| Compound | Space group | Functional | Remark | Mixing energy relative to ScZrRuPt and ScZrRuCu in the F-43m structure [meV/atom] |
|---|---|---|---|---|
| Pt2CuRu3Zr3Sc3 | Imm2 | DFT (LDA) | doubtful: it includes the strain energy of another functional's geometry | -13.04 |